Calculated properties

[PBEsol] HoNi3B2 (space group P6/mmm) (remark: not the ground state): magnetic moment per atom = 0.63 Bohr magnetons per atom
[vdW-DF] HfZrAl (space group P6₃/mmc): average volume per atom = 20.9 Å³ per atom